DFT results

Al2GeO5 (C2/c) was studied in HSE06, where its computed minimum direct energy gap equals 6.28 eV, its computed Eg (with SOC) equals 6.26 eV, its mass per unit volume equals 4.78 g cm⁻³ and its energy relative to competing phases equals 33 meV atom⁻¹.
Within r2SCAN, monoclinic ordered Sc0.125Al0.875N (Pm) is found to have a magnetic moment per atom of 0.00 μB per atom.
Within HSE06, hexagonal HfCu2O3 (P63cm) (remark: with a line 81% as strong at 616 cm⁻¹) is found to have a wavenumber of the most intense infrared band calculated with HSE06 of 312 1/cm.
Within phonons alone in r²SCAN, at 300 K, monoclinic Al2Zr5SiN (Cc) is found to have an electronic mean free path ℓ at room temperature of 1.6 nm and an intrinsic (phonon-limited) resistivity ρ at room temperature of 207.35 uOhm cm.